Computed values

Compound; Space group; Method; Remark; Mixing enthalpy (reference states: Ba and Li, both in space group Im-3m) [meV per atom]
Ba3Li; Fm-3m; PBEsol; doubtful: the cell and its end members may not have kept one structure; 121.7